According to r2SCAN+rVV10//rev-vdW-DF2, the reaction Sc(N(CH3)2)3* + H* → Sc(N(CH3)2)2* + HN(CH3)2* on Al/Sc-terminated Al3Sc(111) (remark: this method puts whole depositions too far uphill) has an energy of reaction with all species adsorbed separately of 0.19 eV.
At the optB88-vdW//rev-vdW-DF2 level, the reaction cyclo[C(CHCH)CHCHCHCH]* + O* → cyclo[C(CHC)CHCHCHCH]* + OH* on Ru(0001) (remark: not checked against measurements) shows an energy of reaction with all species adsorbed separately of 0.51 eV.
According to r2SCAN+rVV10//rev-vdW-DF2, the reaction Hacac* → acac* + H* on Mo(111) (Hacac: acetylacetone (enol), acac: acetylacetonate) (remark: not checked against measurements) has an energy of reaction with all species adsorbed separately of -1.17 eV.
According to r2SCAN+rVV10//rev-vdW-DF2, O2* decomposition into 2 O* over O-covered, Si-terminated tetragonal MoSi2(112) (12.1 O/nm² before reaction) (1.24 nm² cell) (remark: not checked against measurements; the surface itself rearranges; it may split as it lands; the layer rearranges into a higher form than its reference, and a lower one may exist; the layer has a lower arrangement that the search missed; may include a further rebuilding of the surface) has an energy of reaction with all species adsorbed separately of -3.91 eV.
According to ωB97M-V//r2SCAN+rVV10, the etch step *Ga + *AsH + HF(g) + HF(g) → *Ga-F + *AsH-H + HF(g) (HF splitting its H-F bond over Ga and AsH, with a second HF as the proton's relay) on GaAs(110), with one OH on each top Ga and one H on each top As (1.35 nm² cell) (remark: not checked against measurements; an adsorbed atom ends beneath the surface; the surface is metastable, as it has a lower form) has a lowest reaction energy found among the sites, separated reactants to separated products of -0.14 eV.
According to RPBE//rev-vdW-DF2, the dissociation of adsorbed SiBr2Cl into adsorbed SiBrCl and adsorbed Br on the Si-terminated (021) surface of C49-TiSi2 (indexed with a < c < b) (remark: not checked against measurements) has an energy of reaction with all species adsorbed separately of -0.62 eV.
At the optB88-vdW//r2SCAN+rVV10 level, the reaction Si-H* + Ru(dmbd)(CO)3 → Si-Ru(CO)3(dmbd·H)* (Ru(dmbd)(CO)3 = tricarbonyl(2,3-dimethylbutadiene)ruthenium) on Si(100)-(2×1) with two H per dimer, one on each dimer atom (1.18 nm² cell) (remark: not checked against measurements) shows an adsorbed-product state energy with respect to the isolated reactants of -0.41 eV.
At the optB88-vdW//rev-vdW-DF2 level, CHCHCHCCH(a) → CHCCHCHC(a) + H(a) on the Si-terminated (10-12) face of NbSi2 (remark: not checked against measurements) shows an energy of reaction with all species adsorbed separately of 0.15 eV.
According to RPBE//rev-vdW-DF2, RhCl(PF3)2 + Al → Rh(PF3)2 + AlCl (all species adsorbed on Al/Rh-terminated RhAl(110)) (remark: this method puts whole depositions too far uphill) has an energy of reaction with all species adsorbed separately of -2.01 eV.
At the optB88-vdW//rev-vdW-DF2 level, AlHCl2(a) → AlCl2(a) + H(a) on the Al-terminated (110) face of Al3Ti (remark: this method puts whole depositions too far uphill) shows an energy of reaction with all species adsorbed separately of 0.06 eV.
At the r2SCAN+rVV10 level, the reaction O-Hf(C5H5)(NMe2)2* + H → O-Hf(C5H5)(NMe2)* + HNMe2 (ligand's removal by a hydrogen atom; following O-H* + HfCp(NMe2)3 → O-Hf(C5H5)(NMe2)2* + HNMe2; the grafted Hf is bonded to one O of the surface) on alpha-cristobalite SiO2 (101) surface, single silanol coverage 4.9 /nm² (1.63 nm² cell) (remark: not checked against measurements; other bonds change too) shows a reaction energy from separated reactants to separated products of -0.33 eV, a reaction energy from separated reactants to adsorbed products, before desorption of -1.46 eV and an energy needed to release the adsorbed product into the gas phase of 1.13 eV.
At the r2SCAN+rVV10 level, the reaction Si-O + NH3 → Si-NH2 + H-O of one molecule with one Si-O bond in a-Si4O5N2 (at one 1.65 Å bond picked for a low transition state, with the attacked Si bonded to 2 O and 2 N, and the leaving O to 2 Si at an angle of 91° to the bond) (remark: this method missed its lab check on reaction energies; a learned potential made the glass) shows a ΔE_rxn (vs. free molecule + empty glass, negative = favourable) of -0.46 eV.
According to rev-vdW-DF2, HCl(ads) → Cl(ads) + H(ads) over Rh(111) at 7.9 nm⁻² CO precoverage (1.01 nm² cell) (remark: not checked against measurements) has an energy of reaction with all species adsorbed separately of -0.74 eV.
At the rev-vdW-DF2//r2SCAN+rVV10 level, the reaction [C5HF6O2]* + Hf(NMe2)4 → NMe2* + [C5HF6O2]Hf(NMe2)3* (Hf(NMe2)4 = tetrakis(dimethylamido)hafnium) at a full inhibitor layer of hexafluoroacetylacetone (enol) (bound by Hhfac → C5HO2F6* + ½ H2; 2.7 per nm²), less one molecule per cell, on Cu (111), bare (1.48 nm² cell) (remark: not checked against measurements) shows an adsorbed-product state energy with respect to the isolated reactants of -0.82 eV.
At the r2SCAN+rVV10 level, the etch step (*Ge)2(*SiF)GeF + F(g) → (*Ge)(*SiF)GeF2 + *Ge• (F• breaking the Ge-Ge back bond) on Si0.5Ge0.5(100)-(2×1), with one F on each dimer atom (1.22 nm² cell) (remark: not checked against measurements; its electronic state is in doubt; one random arrangement of the alloy) shows a reaction energy referenced to the separated reactants of -3.14 eV.
According to RPBE//rev-vdW-DF2, the reaction CH3C(O)2CHC(CH3)O* → CH3C(CH)O* + CH3C(O)O* on Ir(111) (remark: not checked against measurements) has an energy of reaction with all species adsorbed separately of -1.56 eV.